Relaxed structures from a DFT study of Hf on Al's site near the interface of amorphous HfO2 on amorphous Al2O3

They can include metastable forms and reference structures, such as a clean host or a free molecule. Learned potentials proposed many of the starting structures, and made any amorphous part.

A periodic cell (Al51Hf41O158, charge +1), relaxed in r2SCAN:
250
Lattice="11 0 0 0 11 0 0 0 23.3476" pbc="T T T"
Al 3.301 7.166 0.048
O 0.759 4.522 0.161
Hf 0.044 6.556 0.266
Hf 1.197 9.508 0.341
Hf 4.701 2.282 0.433
O 2.428 0.172 0.537
O 9.681 3.083 0.524
O 3.745 5.462 0.554
O 7.095 7.268 0.625
Hf 8.18 1.84 0.821
Hf 4.51 9.994 1.006
Hf 8.054 8.949 1.115
O 1.724 7.613 1.212
O 10.024 8.213 1.167
O 4.414 7.829 1.358
O 8.588 10.974 1.48
O 7.484 4.992 1.604
O 0.995 1.945 1.677
Hf 5.372 5.819 1.84
O 6.304 9.823 1.843
O 5.066 3.746 1.939
O 4.416 1.126 2.005
O 10.193 5.632 2.026
Hf 0.076 3.768 2.149
O 0.848 9.902 2.34
O 7.069 1.762 2.615
Hf 2.339 0.714 2.745
O 3.409 9.914 2.686
O 1.662 4.42 3.031
Hf 2.892 7.974 3.113
Hf 10.65 8.384 3.143
O 8.446 9.049 3.193
O 3.912 6.264 3.341
Hf 8.452 5.273 3.353
Hf 7.36 10.894 3.4
O 9.55 3.477 3.538
O 6.59 6.455 3.501
Hf 5.296 2.607 3.627
O 1.141 7.221 3.774
O 3.492 1.793 4.126
O 9.444 6.983 4.17
O 7.075 3.94 4.33
O 1.253 0.84 4.425
O 8.98 0.545 4.47
O 4.525 4.202 4.578
Hf 2.643 5.08 4.585
Hf 7.492 7.926 4.745
O 6.341 9.72 4.75
Hf 8.406 2.489 5.02
O 3.248 8.429 5.019
O 10.769 9.153 5.009
O 6.462 1.499 5.092
Hf 10.768 0.105 5.48
O 1.878 3.466 5.53
Hf 5.787 5.515 5.564
O 7.82 5.988 5.655
O 5.783 7.518 5.888
Hf 10.693 7.161 6.024
O 4.138 0.184 6.126
Hf 2.63 1.598 6.061
O 10.162 5.095 6.092
O 1.47 6.02 6.071
Hf 4.669 9.224 6.062
O 10.324 2.067 6.172
O 8.545 8.606 6.251
O 3.928 5.619 6.64
O 1.428 0.002 6.814
O 4.305 2.739 6.857
O 8.17 3.185 6.86
Hf 0.691 4.1 7.024
Hf 5.668 1.21 7.101
O 1.021 8.175 7.317
O 7.759 0.819 7.406
Hf 8.508 5.12 7.43
O 9.925 10.613 7.426
O 6.393 5.007 7.457
Hf 7.946 9.837 7.604
Hf 2.651 6.887 7.706
O 5.903 10.117 7.721
O 1.651 2.408 7.835
O 9.686 6.942 7.802
O 3.767 8.644 7.91
Hf 9.432 1.792 8.046
Hf 0.684 9.906 8.326
O 10.102 3.797 8.398
Hf 4.841 4.119 8.36
O 1.523 5.301 8.446
O 6.022 2.431 8.684
O 4.001 0.881 8.827
O 4.077 5.892 9.237
O 0.009 0.814 9.368
O 8.416 9.246 9.407
O 8.445 5.499 9.483
Hf 4.32 9.964 9.457
Hf 2.127 1.646 9.665
O 3.322 3.428 9.704
O 2.144 10.364 9.694
Hf 9.497 7.314 9.803
O 0.043 8.653 9.897
O 8.879 2.168 9.965
O 2.274 7.263 9.996
O 5.804 8.476 10.086
Hf 2.228 5.133 10.317
O 5.888 0.014 10.487
Hf 5.29 1.983 10.537
O 0.876 3.621 10.51
O 5.69 4.003 10.499
Hf 9.57 4.041 10.482
Hf 4.453 7.131 10.796
O 10.599 5.983 10.955
Hf 7.24 9.617 11.079
O 3.626 8.989 11.235
Hf 10.177 0.829 11.265
O 3.549 1.387 11.268
Hf 1.528 8.895 11.357
O 8.414 7.824 11.466
O 1.178 1.369 11.668
O 8.22 0.306 11.795
O 5.982 6.246 11.861
Al 6.446 4.362 12.021
O 8.224 4.489 12.004
O 3.24 5.907 12.015
O 10.129 2.72 12.111
O 10.923 10.072 12.094
Al 0.861 3.116 12.23
O 6.138 2.482 12.521
Al 10.879 6.214 12.709
Al 2.668 1.158 12.775
O 1.169 7.442 12.807
O 0.772 4.741 13.023
Hf 7.429 6.972 12.975
O 6.781 9.011 13.001
O 2.08 10.405 13.222
Al 8.173 1.298 13.31
O 2.232 2.853 13.37
O 9.302 6.158 13.588
Al 2.795 6.602 13.628
O 4.171 0.671 13.699
O 9.818 0.706 13.707
O 6.734 4.857 13.846
Al 0.307 10.629 13.866
Al 5.521 1.709 14.028
Al 8.504 4.489 14.01
O 3.518 8.213 14.03
O 6.884 0.558 14.296
O 8.583 2.757 14.265
Al 3.532 10.024 14.284
O 4.425 5.946 14.501
Al 6.764 9.804 14.611
Al 1.55 4.067 14.656
O 0.85 1.174 14.894
Al 10.227 2.098 14.913
O 6.718 7.334 14.937
Al 5.501 4.743 15.134
O 1.978 5.82 15.058
Al 4.847 7.614 15.112
O 10.779 9.629 15.23
O 5.285 2.95 15.295
O 10.806 3.824 15.259
O 5.152 9.53 15.299
O 8.158 9.316 15.603
O 8.45 5.108 15.814
O 2.984 10.748 15.805
O 2.383 3.172 15.988
Al 2.171 1.316 16.059
Al 8.147 7.519 16.055
O 9.622 1.248 16.337
O 9.885 7.135 16.268
Al 10.21 5.184 16.426
Al 9.332 10.458 16.37
Al 0.035 8.465 16.535
Al 2.254 6.262 16.807
O 4.268 7.419 16.763
O 5.886 4.95 16.9
Al 4.324 10.34 17.003
O 5.246 0.797 17.131
Al 5.498 2.458 17.073
O 1.603 7.929 17.16
O 0.695 5.524 17.32
O 7.235 2.858 17.364
Al 7.66 4.642 17.351
Al 8.496 1.673 17.598
O 7.327 7.266 17.591
O 8.013 10.993 17.643
O 10.335 9.721 17.653
O 2.477 1.544 17.762
Al 2.551 3.382 17.778
O 3.189 5.185 17.875
Al 5.572 7.691 17.904
O 9.602 4.373 17.956
O 5.538 9.422 18.067
O 2.971 10.082 18.233
O 4.419 3.185 18.381
Al 4.901 5.001 18.452
Al 2.122 8.665 18.694
Al 6.928 10.244 18.769
O 1.178 3.565 18.938
Al 0.163 5.063 19.022
O 7.636 5.145 19.08
O 9.13 2.072 19.159
O 5.292 6.595 19.219
Al 2.68 0.519 19.276
Al 8.017 6.977 19.328
Al 10.697 10.394 19.262
O 9.74 6.883 19.533
O 0.854 0.655 19.577
Al 8.836 3.861 19.615
O 7.683 8.87 19.583
O 0.683 9.001 19.684
O 1.137 6.274 19.95
O 3.065 7.94 19.963
O 6.709 0.46 20.109
Al 1.001 2.339 20.203
O 2.757 2.021 20.286
O 5.374 4.437 20.273
Al 3.99 3.228 20.399
O 9.45 10.796 20.411
Al 0.021 7.568 20.475
Al 8.275 1.303 20.562
O 10.295 4.244 20.556
O 3.773 10.667 20.573
Al 2.696 6.33 20.797
O 7.866 3.074 20.904
Al 5.706 6.093 21.016
O 7.261 6.969 21.042
O 3 4.554 21.135
Al 3.974 8.909 21.168
Al 5.29 0.319 21.273
Al 7.246 8.707 21.277
O 5.074 2.254 21.438
O 5.663 9.383 21.548
Al 6.394 3.5 21.667
O 4.319 6.982 21.748
O 0.487 2.43 21.918
O 0.077 8.11 22.187
Al 9.545 10.633 22.159
O 8.48 1.017 22.329
Al 10.381 3.882 22.364
O 1.934 6.366 22.443
O 6.365 5.103 22.451
O 8.395 9.314 22.471
O 9.44 5.551 22.733
O 3.115 8.973 22.807
Al 2.511 4.575 22.913
O 0.088 10.97 22.896
O 5.186 0.386 23.051
O 2.834 2.81 23.234
Al 1.355 1.563 23.283
O 6.633 2.726 23.314
Al 7.773 5.743 23.342

A periodic cell (Al51Hf41O158, net moment 1 μB), relaxed in r2SCAN:
250
Lattice="11 0 0 0 11 0 0 0 23.3476" pbc="T T T"
Al 3.308 7.171 0.029
O 0.768 4.525 0.149
Hf 0.048 6.558 0.26
Hf 1.2 9.512 0.337
Hf 4.701 2.293 0.445
O 2.429 0.174 0.53
O 9.686 3.077 0.506
O 3.755 5.459 0.525
O 7.122 7.274 0.618
Hf 8.178 1.849 0.826
Hf 4.512 10 0.995
Hf 8.062 8.957 1.116
O 1.743 7.613 1.17
O 10.033 8.212 1.155
O 4.425 7.83 1.336
O 8.602 10.984 1.478
O 7.483 4.964 1.575
O 1.005 1.941 1.674
O 6.308 9.834 1.832
Hf 5.351 5.812 1.851
O 4.404 1.133 2.007
O 5.057 3.749 1.955
O 10.185 5.617 2.001
Hf 0.08 3.761 2.151
O 0.848 9.881 2.333
O 7.039 1.75 2.591
O 3.407 9.917 2.661
Hf 2.343 0.722 2.762
O 1.645 4.408 3.049
Hf 2.875 7.968 3.079
Hf 10.638 8.375 3.147
O 8.439 9.034 3.184
Hf 8.434 5.229 3.322
O 3.886 6.249 3.305
Hf 7.365 10.899 3.41
O 9.541 3.438 3.507
O 6.6 6.431 3.478
Hf 5.292 2.608 3.652
O 1.131 7.199 3.705
O 3.475 1.826 4.128
O 9.407 6.932 4.153
O 7.09 3.928 4.336
O 1.258 0.837 4.445
O 8.981 0.547 4.469
O 4.519 4.199 4.615
Hf 2.623 5.102 4.62
Hf 7.454 7.883 4.721
O 6.377 9.707 4.76
O 3.187 8.467 4.964
O 10.758 9.151 4.985
O 6.469 1.483 5.08
Hf 8.401 2.487 5.057
Hf 10.767 0.095 5.491
O 1.901 3.463 5.568
Hf 5.711 5.498 5.68
O 7.736 5.998 5.759
O 5.756 7.532 5.855
O 4.178 0.196 5.99
O 1.312 5.99 6.036
Hf 10.55 7.12 6.023
Hf 4.625 9.217 6.023
Hf 2.649 1.587 6.112
O 10.032 4.986 6.055
O 10.271 2.049 6.213
O 8.606 8.511 6.204
O 3.794 5.854 6.427
O 1.407 10.991 6.829
O 8.059 3.126 6.909
O 4.357 2.753 6.984
Hf 0.607 4.068 7.001
Hf 5.645 1.151 7.133
O 0.92 8.173 7.297
O 7.715 0.757 7.418
O 9.882 10.56 7.409
Hf 8.422 5.05 7.467
Hf 7.906 9.754 7.513
O 6.253 4.946 7.553
Hf 2.539 6.895 7.649
O 5.861 10.043 7.637
O 1.61 2.397 7.822
O 9.685 6.798 7.807
O 3.706 8.624 7.854
Hf 9.372 1.728 8.105
Hf 0.624 9.899 8.341
O 10.048 3.748 8.407
O 1.465 5.292 8.401
O 3.812 0.689 8.528
Hf 4.899 3.916 8.681
O 5.985 2.189 8.892
O 4.07 5.811 9.244
O 8.257 8.907 9.208
O 10.947 0.825 9.364
Hf 4.282 9.893 9.4
O 8.395 5.45 9.52
Hf 2.246 1.602 9.563
O 3.158 3.465 9.726
O 2.099 10.31 9.725
Hf 9.468 7.262 9.77
O 2.244 7.275 9.935
O 10.981 8.661 9.908
O 8.718 2.219 9.974
O 5.801 8.389 10.089
O 5.955 10.841 10.207
Hf 2.133 5.177 10.293
O 0.728 3.743 10.52
Hf 9.578 4.02 10.505
O 5.73 3.824 10.661
Hf 4.457 7.089 10.765
Hf 5.901 1.733 10.864
O 10.581 6.012 10.979
Hf 7.354 9.615 10.99
Hf 10.038 0.746 11.237
O 3.929 1.359 11.157
O 3.61 8.949 11.216
Hf 1.518 8.904 11.327
O 1.361 1.419 11.496
O 8.443 7.837 11.464
O 7.866 0.572 11.832
O 5.993 6.22 11.876
O 3.207 5.919 12.01
O 10.14 2.631 12.088
Al 6.474 4.407 12.134
O 8.256 4.496 12.083
O 10.919 10.121 12.111
Al 0.876 3.075 12.168
Al 2.831 1.207 12.601
Al 10.875 6.219 12.719
O 6.321 2.519 12.804
O 1.164 7.45 12.809
O 0.722 4.705 13.029
Hf 7.432 7.041 12.965
O 6.861 9.084 12.981
O 2.117 10.487 13.162
O 2.277 2.853 13.304
Al 8.091 1.424 13.397
O 9.299 6.233 13.617
Al 2.786 6.641 13.61
O 4.247 0.695 13.663
O 9.726 0.701 13.713
Al 0.315 10.705 13.846
O 6.75 4.923 13.919
Al 8.525 4.564 14.045
O 3.507 8.252 14.03
Al 5.542 1.702 14.222
Al 3.534 10.069 14.241
O 8.62 2.841 14.348
O 6.918 0.585 14.48
O 4.427 5.989 14.509
Al 1.546 4.078 14.61
Al 6.807 9.805 14.628
O 0.822 1.231 14.862
Al 10.22 2.136 14.917
O 6.718 7.409 14.931
O 1.976 5.836 15.036
Al 4.844 7.663 15.105
Al 5.493 4.798 15.177
O 10.826 9.683 15.215
O 10.816 3.865 15.288
O 5.16 9.565 15.284
O 5.256 3.012 15.379
O 8.204 9.306 15.619
O 2.996 10.8 15.762
O 8.458 5.221 15.85
Al 2.164 1.355 16.016
O 2.381 3.199 15.955
Al 8.187 7.491 16.042
O 9.941 7.166 16.268
O 9.653 1.28 16.354
Al 10.24 5.226 16.436
Al 9.351 10.49 16.351
Al 0.066 8.512 16.511
Al 2.259 6.281 16.782
O 4.288 7.458 16.762
O 5.905 5.003 16.932
Al 4.341 10.362 16.963
O 5.245 0.834 17.094
Al 5.51 2.493 17.125
O 1.626 7.953 17.138
O 0.72 5.544 17.333
O 7.251 2.899 17.386
Al 7.677 4.693 17.377
O 8.025 0.026 17.636
Al 8.515 1.703 17.599
O 7.359 7.281 17.591
O 10.355 9.753 17.639
O 2.476 1.57 17.728
Al 2.547 3.407 17.75
O 3.205 5.205 17.843
Al 5.604 7.718 17.89
O 9.614 4.404 17.96
O 5.563 9.454 18.042
O 2.988 10.105 18.197
O 4.414 3.21 18.396
Al 4.901 5.038 18.461
Al 2.144 8.685 18.673
Al 6.949 10.265 18.759
O 1.191 3.58 18.93
Al 0.18 5.08 19.025
O 7.658 5.174 19.108
Al 2.69 0.54 19.243
O 9.147 2.095 19.163
O 5.308 6.631 19.214
Al 8.037 7.006 19.333
Al 10.709 10.412 19.252
O 9.757 6.91 19.537
O 0.867 0.672 19.555
Al 8.852 3.881 19.623
O 7.696 8.894 19.58
O 0.704 9.021 19.667
O 1.154 6.294 19.939
O 3.079 7.958 19.947
O 6.718 0.481 20.097
Al 1.015 2.35 20.195
O 2.769 2.03 20.267
O 5.378 4.464 20.261
Al 3.998 3.242 20.381
O 9.465 10.816 20.408
Al 0.045 7.591 20.469
O 3.785 10.682 20.544
Al 8.285 1.32 20.56
O 10.316 4.257 20.555
Al 2.711 6.344 20.786
O 7.874 3.09 20.902
Al 5.725 6.112 21.008
O 7.271 6.998 21.04
O 3.003 4.562 21.113
Al 3.982 8.928 21.154
Al 5.292 0.342 21.261
Al 7.255 8.732 21.276
O 5.085 2.269 21.414
O 5.67 9.405 21.537
Al 6.399 3.511 21.664
O 4.327 6.992 21.731
O 0.499 2.432 21.907
O 0.09 8.122 22.178
Al 9.549 10.651 22.158
O 8.475 1.027 22.325
Al 10.392 3.885 22.363
O 6.381 5.117 22.43
O 1.941 6.367 22.422
O 8.403 9.331 22.468
O 9.447 5.554 22.718
O 3.124 8.983 22.787
Al 2.514 4.579 22.892
O 0.092 10.98 22.892
O 5.176 0.404 23.039
O 2.841 2.813 23.219
Al 1.36 1.562 23.281
O 6.628 2.733 23.306
Al 7.781 5.747 23.335

A periodic cell (Al51Hf41O158, charge -1), relaxed in r2SCAN:
250
Lattice="11 0 0 0 11 0 0 0 23.3476" pbc="T T T"
Al 3.316 7.173 0.01
O 0.775 4.528 0.151
Hf 0.053 6.561 0.255
Hf 1.2 9.514 0.334
O 2.429 0.175 0.527
Hf 4.703 2.3 0.452
O 9.689 3.079 0.506
O 3.762 5.456 0.508
O 7.138 7.27 0.617
Hf 8.176 1.855 0.821
Hf 4.513 10.006 0.981
O 1.76 7.612 1.131
O 10.045 8.216 1.141
Hf 8.068 8.958 1.105
O 4.432 7.83 1.318
O 8.618 10.993 1.466
O 7.485 4.948 1.567
O 1.009 1.942 1.681
O 6.321 9.849 1.78
Hf 5.344 5.812 1.853
O 4.404 1.136 2.006
O 5.055 3.752 1.965
O 10.184 5.621 1.996
Hf 0.083 3.767 2.156
O 0.859 9.858 2.33
O 7.029 1.754 2.568
O 3.419 9.921 2.651
Hf 2.355 0.727 2.774
Hf 2.866 7.965 3.037
O 1.642 4.392 3.068
Hf 10.633 8.354 3.143
O 8.434 9.031 3.166
Hf 8.419 5.224 3.317
O 3.873 6.243 3.28
Hf 7.375 10.906 3.391
O 9.553 3.445 3.514
O 6.601 6.426 3.459
O 1.129 7.175 3.626
Hf 5.297 2.62 3.667
O 3.472 1.854 4.125
O 9.381 6.926 4.152
O 7.104 3.918 4.335
O 8.995 0.55 4.45
O 1.278 0.815 4.459
O 4.528 4.216 4.625
Hf 2.617 5.126 4.631
O 6.312 9.688 4.634
Hf 7.421 7.891 4.707
O 3.134 8.457 4.921
O 10.738 9.13 4.97
O 6.499 1.462 5.066
Hf 8.42 2.483 5.061
Hf 10.771 0.069 5.495
O 1.929 3.474 5.601
Hf 5.683 5.507 5.729
O 7.714 6.014 5.783
O 5.725 7.541 5.822
O 4.168 0.208 5.938
Hf 4.596 9.236 5.933
O 1.25 6.025 5.983
Hf 2.659 1.59 6.144
O 10.008 4.992 6.101
Hf 10.445 7.12 6.05
O 10.276 2.041 6.207
O 8.54 8.545 6.204
O 3.76 5.903 6.407
O 1.392 10.98 6.849
O 8.057 3.103 6.92
O 4.385 2.722 7.006
Hf 0.616 4.067 7.013
Hf 5.659 1.119 7.111
O 0.798 8.186 7.285
O 9.874 10.534 7.368
O 7.742 0.724 7.463
Hf 8.405 5.039 7.496
O 5.871 10.027 7.537
O 6.257 4.92 7.568
Hf 2.445 6.983 7.567
Hf 7.894 9.732 7.606
O 3.599 8.699 7.689
O 9.576 6.844 7.836
O 1.574 2.358 7.863
Hf 9.395 1.729 8.103
O 1.556 5.264 8.329
O 10.067 3.747 8.413
Hf 0.581 9.913 8.375
O 3.821 0.633 8.488
Hf 5.015 3.85 8.792
O 6.024 2.025 8.903
Hf 4.196 9.785 9.337
O 10.767 0.669 9.418
O 8.32 9.084 9.388
O 8.408 5.425 9.537
O 4.273 5.675 9.457
Hf 2.371 1.6 9.573
O 3.231 3.422 9.696
O 2.299 7.284 9.724
O 5.648 8.26 9.652
O 2.081 10.316 9.734
Hf 9.457 7.286 9.833
O 8.789 2.229 9.989
O 0.008 8.635 9.954
Hf 2.308 5.244 10.213
O 5.83 10.673 10.282
O 0.816 3.871 10.533
Hf 9.641 4.068 10.522
O 5.904 3.622 10.658
Hf 6.024 1.569 10.873
Hf 4.649 7.08 10.941
O 10.541 6.038 11.012
Hf 6.956 9.173 11.049
O 3.993 1.362 11.172
O 3.616 8.937 11.231
Hf 9.992 0.85 11.318
Hf 1.528 8.95 11.361
O 1.437 1.48 11.451
O 8.349 7.656 11.457
O 7.918 0.637 11.782
O 5.921 5.854 11.902
O 3.12 6.013 12.001
O 10.268 2.662 12.101
Al 0.985 3.156 12.143
O 8.318 4.378 12.115
O 10.943 10.19 12.095
Al 6.55 4.212 12.183
Al 2.877 1.232 12.589
Al 10.846 6.238 12.75
O 1.12 7.502 12.829
O 6.354 2.428 12.863
Hf 7.183 7.011 12.958
O 0.739 4.74 13.076
O 7.087 9.183 13.115
O 2.121 10.509 13.161
O 2.329 2.878 13.319
Al 8.053 1.419 13.429
O 9.294 6.231 13.64
Al 2.724 6.679 13.616
O 4.26 0.684 13.68
O 9.726 0.73 13.694
Al 0.315 10.727 13.846
Al 8.556 4.594 14.043
O 6.768 4.858 13.964
O 3.458 8.271 14.081
Al 5.544 1.672 14.284
Al 3.527 10.083 14.254
O 8.635 2.853 14.36
O 4.424 5.997 14.496
O 6.938 0.589 14.577
Al 1.544 4.105 14.628
Al 6.844 9.8 14.721
O 0.824 1.253 14.857
Al 10.223 2.158 14.914
O 6.654 7.4 14.985
O 1.98 5.862 15.066
Al 4.809 7.666 15.128
Al 5.482 4.793 15.175
O 10.821 9.707 15.218
O 10.818 3.878 15.321
O 5.15 9.573 15.312
O 5.232 3.002 15.409
O 8.207 9.27 15.727
O 2.996 10.828 15.773
O 8.456 5.276 15.884
Al 2.159 1.378 16.017
O 2.378 3.219 15.969
Al 8.196 7.422 16.017
O 9.967 7.169 16.282
O 9.662 1.282 16.35
Al 10.253 5.252 16.448
Al 9.35 10.489 16.378
Al 0.068 8.526 16.506
Al 2.279 6.305 16.804
O 4.255 7.441 16.786
O 5.889 4.999 16.943
Al 4.344 10.369 16.966
O 5.255 0.837 17.138
Al 5.516 2.502 17.148
O 1.623 7.971 17.147
O 0.739 5.55 17.349
O 7.259 2.918 17.398
Al 7.666 4.724 17.392
Al 8.531 1.726 17.594
O 7.366 7.244 17.595
O 10.377 9.767 17.65
O 8.035 0.052 17.654
O 2.472 1.583 17.732
Al 2.54 3.421 17.759
O 3.202 5.209 17.875
Al 5.613 7.703 17.876
O 9.625 4.422 17.976
O 5.569 9.441 18.033
O 2.993 10.115 18.199
O 4.411 3.211 18.413
Al 4.898 5.041 18.473
Al 2.146 8.698 18.675
Al 6.945 10.273 18.747
O 1.19 3.581 18.943
Al 0.184 5.083 19.028
O 7.661 5.176 19.129
Al 2.694 0.55 19.242
O 9.163 2.104 19.164
O 5.313 6.635 19.216
Al 8.042 7.013 19.331
Al 10.717 10.418 19.26
O 9.76 6.922 19.545
O 0.873 0.677 19.563
Al 8.86 3.887 19.626
O 7.7 8.904 19.567
O 0.714 9.032 19.681
O 1.156 6.3 19.938
O 3.084 7.963 19.941
O 6.721 0.482 20.095
Al 1.018 2.353 20.204
O 2.771 2.031 20.276
O 5.38 4.47 20.264
Al 4.002 3.242 20.375
O 9.471 10.824 20.411
Al 0.051 7.597 20.469
O 3.792 10.687 20.536
Al 8.288 1.323 20.55
O 10.321 4.262 20.565
Al 2.718 6.344 20.774
O 7.874 3.089 20.896
Al 5.737 6.119 21.003
O 7.276 7.014 21.036
O 3.006 4.561 21.104
Al 3.989 8.935 21.145
Al 5.295 0.352 21.256
Al 7.26 8.747 21.262
O 5.092 2.272 21.401
O 5.675 9.412 21.535
Al 6.401 3.516 21.657
O 4.334 6.995 21.722
O 0.503 2.434 21.915
O 0.096 8.123 22.176
Al 9.548 10.662 22.162
O 8.471 1.035 22.318
Al 10.398 3.889 22.368
O 6.395 5.123 22.421
O 1.946 6.363 22.406
O 8.409 9.337 22.457
O 9.452 5.555 22.716
O 3.131 8.99 22.772
Al 2.517 4.58 22.883
O 0.091 10.986 22.893
O 5.167 0.417 23.03
O 2.844 2.816 23.219
Al 1.363 1.563 23.289
O 6.625 2.741 23.299
Al 7.789 5.744 23.337
